compound & space group & case & method & remark & orbital contribution to the transverse MR ratio (3-axis avg., B·λ = 100 T·nm) [%] & orbital contribution to the transverse MR ratio (3-axis avg., B·λ = 1000 T·nm) [%] & longitudinal orbital magnetoresistance Δρ/ρ at Bℓ = 100 T nm, averaged over three axes [%] & longitudinal orbital magnetoresistance Δρ/ρ at Bℓ = 1000 T nm, averaged over three axes [%] \\
\hline
BiAuCa & F$\bar{4}$3m & relaxed using the r2SCAN functional & r²SCAN + Boltzmann transport with a constant mean free path & not checked against measurements; without dispersion, so weakly bound layers or chains may lie too far apart & 5.0 & 230 & 4.9 & 120 \\
CaCu5-type Cu$_{5}$Sr & - & relaxed using the r2SCAN functional & LAK + Boltzmann transport with a constant mean free path & not checked against measurements & 2.8 & 56 & 1.3 & 21 \\
h-TiAl$_{2}$ & - & geometry optimized at the r²SCAN level, axis convention a < c < b & LAK + Boltzmann transport with a constant mean free path & not checked against measurements & 2.5 & 51 & 1.1 & 17 \\
Nb$_{5}$Si$_{3}$ & I4/mcm & relaxed using the r2SCAN functional & LAK + Boltzmann transport with a constant mean free path & not checked against measurements & 3.6 & 68 & 1.9 & 28 \\
CdMo6Se8 & R-3 & r2SCAN structure & PBEsol + Boltzmann transport with a constant mean free path & not checked against measurements & 1.9 & 51 & 1.2 & 30 \\
SrNiSn3 & I4mm & r2SCAN structure & r²SCAN with spin–orbit coupling + Boltzmann transport with a constant mean free path & not checked against measurements & 2.1 & 50 & 1.2 & 20 \\
ZnPdY & P$\bar{6}$2m & relaxed using the r2SCAN functional & r²SCAN with spin–orbit coupling + Boltzmann transport with a constant mean free path & not checked against measurements & 2.9 & 59 & 1.7 & 28 \\
trigonal SrGe$_{2}$ & - & relaxed using the r2SCAN functional & r²SCAN with spin–orbit coupling + Boltzmann transport with a constant mean free path & not checked against measurements & 3.3 & 160 & 1.5 & 40 \\
Sn$_{3}$NiHf$_{5}$ & P6$_{3}$/mcm & relaxed using the r2SCAN functional & HSE06 + Boltzmann transport with a constant mean free path & not checked against measurements & 3.8 & 87 & 1.9 & 33 \\
L12 LuAl$_{3}$ & - & relaxed using the r2SCAN functional & LAK + Boltzmann transport with a constant mean free path & not checked against measurements & 0.58 & 19 & 0.34 & 12 \\
Y3AlC & Pm-3m & r2SCAN structure & HSE06 + Boltzmann transport with a constant mean free path & not checked against measurements; its Fermi surface is small, so slight doping could change this greatly & 6.5 & 220 & 1.4 & 11 \\
Re$_{2}$LaSi$_{2}$ & Imma & structure optimized with r2SCAN, axes chosen so that c > b > a & PBEsol + Boltzmann transport with a constant mean free path & not checked against measurements & 1.8 & 58 & 0.79 & 18 \\
PbCdNa$_{2}$ & F$\bar{4}$3m & relaxed using the r2SCAN functional & HSE06 + Boltzmann transport with a constant mean free path & not checked against measurements & 4.4 & 170 & 3.9 & 86 \\
TiP-type HfAs & - & relaxed using the r2SCAN functional & r²SCAN with spin–orbit coupling + Boltzmann transport with a constant mean free path & not checked against measurements & 3.6 & 110 & 1.7 & 28 \\
B2 AlPd & - & relaxed using the r2SCAN functional & HSE06 + Boltzmann transport with a constant mean free path & not checked against measurements & 0.65 & 14 & 0.12 & 5.5 \\
Pt$_{2}$SrAs$_{2}$ & P2$_{1}$/c & r2SCAN-relaxed structure, b < c < a & HSE06 + Boltzmann transport with a constant mean free path & not checked against measurements & 5.4 & 100 & 3.1 & 38 \\
CrB-type YSi & Cmcm & geometry optimized at the r²SCAN level, axis convention c < a < b & LAK + Boltzmann transport with a constant mean free path & not checked against measurements & 0.64 & 28 & 0.35 & 17 \\
ZrCoP & Pnma & r2SCAN structure, axes b < a < c & r²SCAN + Boltzmann transport with a constant mean free path & not checked against measurements & 3.2 & 130 & 0.68 & 13 \\
Ag$_{2}$Ba & P6/mmm & relaxed using the r2SCAN functional & r²SCAN + Boltzmann transport with a constant mean free path & not checked against measurements & 1.2 & 44 & 0.76 & 13 \\
Ir$_{2}$LaGe$_{2}$ & P4/nmm & relaxed using the r2SCAN functional & HSE06 + Boltzmann transport with a constant mean free path & not checked against measurements & 1.1 & 50 & 0.33 & 6.6 \\
RhZrP & Pnma & r2SCAN-relaxed structure, b < a < c & r²SCAN + Boltzmann transport with a constant mean free path & not checked against measurements; its Fermi surface is small, so slight doping could change this greatly & 7.0 & 270 & 1.3 & 16 \\
In$_{4}$Rh$_{2}$Sc$_{5}$ & Pbam & geometry optimized at the r²SCAN level, axis convention c < a < b & LAK + Boltzmann transport with a constant mean free path & not checked against measurements & 2.6 & 48 & 1.2 & 17 \\
fluorite-type ScH2 & Fm-3m & r2SCAN structure & PBEsol + Boltzmann transport with a constant mean free path & not checked against measurements & 0.069 & 4.6 & 0.057 & 4.8 \\
orthorhombic PdSi & - & r2SCAN-relaxed structure, b < a < c & HSE06 + Boltzmann transport with a constant mean free path & not checked against measurements & 1.4 & 30 & 0.47 & 10 \\
V$_{3}$GeC & Cmcm & geometry optimized at the r²SCAN level, axis convention a < c < b & LAK + Boltzmann transport with a constant mean free path & not checked against measurements & 2.2 & 48 & 0.80 & 15 \\
Lu6Ni2Ga & Immm & r2SCAN structure, axes a < b < c & PBEsol + Boltzmann transport with a constant mean free path & not checked against measurements & 4.4 & 95 & 2.1 & 32 \\
Ru$_{2}$P & Pnma & r2SCAN-relaxed structure, b < a < c & r²SCAN with spin–orbit coupling + Boltzmann transport with a constant mean free path & not checked against measurements & 2.8 & 68 & 0.99 & 15 \\
Ti2P & P-62m & r2SCAN structure & HSE06 + Boltzmann transport with a constant mean free path & not checked against measurements & 1.9 & 47 & 0.85 & 14 \\
SrPdGe3 & I4mm & r2SCAN structure & HSE06 + Boltzmann transport with a constant mean free path & not checked against measurements & 1.6 & 45 & 0.70 & 14 \\
Ta$_{5}$Sb$_{4}$ & I4/m & relaxed using the r2SCAN functional & HSE06 + Boltzmann transport with a constant mean free path & not checked against measurements & 3.1 & 84 & 2.3 & 53 \\
Pd$_{5}$Sr & P6/mmm & relaxed using the r2SCAN functional & r²SCAN + Boltzmann transport with a constant mean free path & not checked against measurements & 2.2 & 45 & 1.1 & 18 \\
Cu$_{4}$Zr$_{3}$Si$_{6}$ & I4/mmm & relaxed using the r2SCAN functional & HSE06 + Boltzmann transport with a constant mean free path & not checked against measurements & 3.7 & 84 & 1.7 & 23 \\